First-principles data

## In vacancy near the interface of In$_{0.5}$Ga$_{0.5}$As strained in-plane to the InP(001) lattice, 5.1 Å from the interface 1 plane, in In$_{0.5}$Ga$_{0.5}$As, coordinated to 4 As
DFT-HSE06 results
remark: one site in one model; the defect moves or rebonds away from this site; this method missed its lab check
isotropic Ga-69 hyperfine coupling of the atom with the most spin (charge state 0): 873.0 MHz

## a vacancy of O at the 180° domain wall on (010) in polar orthorhombic (Pca21) HfO2, with the tetragonal pattern kept and the polar layers in register, at -2% biaxial strain across the polar axis, charge 0, defect at (0.25, 0.75, 0.25) of the non-polar parent's cell, 3-fold O site, one defect per 52 Å² of wall, wall moving with oxygen staying in its cation tetrahedron
HSE06 on r²SCAN+rVV10 geometries results
remark: not checked against measurements
barrier for the wall to step through the defect (easier direction): 0.050 eV
barrier for the wall to step through the defect (harder direction): 0.052 eV
highest overall climb for the wall to pass the defect (easier direction): 0.208 eV
highest overall climb for the wall to pass the defect (harder direction): 0.209 eV
barrier for the same area of wall without the defect: 0.136 eV